Computed values

1. Pb₅SSe₂Te₂ (R3m, No. 160): RPBE effective mass of electrons 0.14 m_e
2. Ge₃Si₂Sn (Imm2, No. 44): GLLB-SC effective mass of electrons 0.28 m_e